Calculated properties

| compound | symmetry | system | method | remark | result | experiment |
|---|---|---|---|---|---|---|
| Al2Cs4Hg3In2Te12Zn | #5 | - | r²SCAN | - | magnetization M 0.00 μB/atom | - |
| As2Cd2Mg | #137 | - | r²SCAN+rVV10 | - | shear modulus 22 GPa; modulus of elasticity 59 GPa | - |
| barium iron arsenide (BaFe2As2) | #139 | j: 0.5, double counting: fixed, bands: r2scan, kelvin: 600 | r²SCAN+DMFT at 600 K with J = 0.5 eV and a fixed double counting, paramagnetic, with an assumed rate for phonons | with mostly assumed scattering | paramagnetic ρ_DMFT(600 K) 178 μΩ cm | - |
| Al14F48MgNiTl2 (10-14) | #160 | - | r²SCAN | may be polar | surface formation energy 0.78 J m-2 | - |
| MgO4Sb2 | #135 | temperature: 900, bands: hse06, carriers: electrons, doping: 19 | strained cells' stresses (r²SCAN) | - | longitudinal modulus M passed to AMSET 90 GPa | - |
| Mg13Se14Zn | #156 | - | r²SCAN+rVV10 | - | E_form -1.40 eV atom⁻¹ | - |
| Cu2O8Ti3 | #12 | - | r²SCAN+U | - | minimum optical vibrational frequency 95 1/cm | - |
| CuPt-type GaInP2 | - | - | AMSET without the carriers' screening of phonons (r²SCAN's bands fitted to HSE06's, with spin-orbit coupling) | - | μ_e (AMSET, 300 K) 1945 cm² V⁻¹ s⁻¹; (S²σ)_max (n-type, T = 300 K, AMSET) 6.5 μW/(cm K²); Seebeck coefficient calculated with AMSET at 300 K and an electron concentration of 10¹⁹ cm⁻³ -86 μV K⁻¹; peak n-type ZT at 300 K with an assumed lattice thermal conductivity 0.17; AMSET electron mobility along the second-best axis at 300 K 2283 cm² V⁻¹ s⁻¹; intrinsic electron–polar-phonon scattering rate at 300 K 6.5 per ps | Ga0.5In0.5P (alloy, F-43m): electron mobility 3000 cm²/(V s) (2e+15 carriers per cm³, 300 K, undoped, n-type) |
| Be2PH | P21/c | - | r²SCAN+rVV10 | - | density 1.97 g/cc; energy relative to the most stable decomposition products 2 meV atom⁻¹; energy of cohesion 3.65 eV atom⁻¹ | - |
| CMo3Si | #63 | - | r²SCAN | - | density 8.41 g/cc; energy relative to the most stable decomposition products 91 meV atom⁻¹; energy of cohesion 6.03 eV atom⁻¹; electronic density of states at the Fermi level N(E_F) 0.66 per eV per atom | - |
| Co3Ta | #194 | - | r²SCAN | - | energy relative to the most stable decomposition products 25 meV atom⁻¹; electronic density of states at the Fermi level N(E_F) 0.60 per eV per atom | - |
| AgAlBe3O5 | #160 | - | r²SCAN, for its lowest face | - | E_surf 1.33 J m-2; surface IP 5.77 eV | - |
| AcTaO4 | Pbca | - | r²SCAN | - | magnetization M 0.00 μB/atom | - |
| InY2Zn16 | #160 | - | r²SCAN | - | E_form -0.27 eV atom⁻¹ | - |
| HfNbN2 | P63/mmc | - | r²SCAN | - | E_form -1.50 eV atom⁻¹ | - |
| Be6O8Si | #121 | - | r²SCAN | - | density 3.08 g/cc; energy relative to the most stable decomposition products 68 meV atom⁻¹; energy of cohesion 6.27 eV atom⁻¹ | - |
| Ag2LuPd2 | #65 | - | r²SCAN | - | bulk elastic modulus 122 GPa | - |
| indium(II) selenide (InSe) | #58 | - | r²SCAN+rVV10 | - | mean atomic volume 26.3 Å³ per atom | - |
| moly disilicide (MoSi2) | #180 | temperature: 300 | r²SCAN | - | proportion of heat-carrying phonon scattering due to four-phonon interactions in an r2SCAN BTE calculation at 300 K 3.3 %; phonon mean-free-path at a normalised accumulated thermal conductivity of 0.5 at 300 K (Peierls–Boltzmann equation, r²SCAN) 46.4 nm | - |
| GeNbRh | #216 | - | HSEsol | - | E_form -0.80 eV atom⁻¹ | - |
| OY3 (0001) | #167 | - | r²SCAN | - | surface formation energy 1.03 J m-2 | - |
| AgO2Pb | #166 | - | r²SCAN, from the optical spectrum | - | Drude plasma frequency 2.43 eV | - |
| Mg3N16Zr12 | #166 | - | r²SCAN | - | mean atomic volume 12.0 Å³ per atom | - |
| N5Ti4W | #87 | - | r²SCAN | - | E_form -1.57 eV atom⁻¹ | - |